[BLYP+D3(BJ)] Na2CdSnO4 (P2/m): computed largest spacing between adjacent energy levels near the Fermi level = 1.312 eV, computed ε(lowest unoccupied) − ε(highest occupied) = 1.312 eV